HSE06 run on Ca2LaYGa4Si2Ge2 (C2/m) finished: calculated bandgap energy = 0.0 eV
MGGAC run on MgIrP(100) slab (Pnma), 9.5 Å thick film finished: E_vac − EF = 4.5 eV
HSE06 run on Ba3Ca3As2P4 (P-62m), Ga replacing As, 1 out of 6 finished: calculated width of the largest electronic gap close to EF = 0.821 eV, calculated energy of the lowest unoccupied state relative to the highest occupied state = 0.821 eV, total magnetization of the cell = 2 μ_B, highest spin moment of any atom = 0.393 μ_B
r²SCAN run on LaNiAs2(100) slab (P4/nmm), 7.9 Å thick film finished: surface formation energy = 0.9 J/m2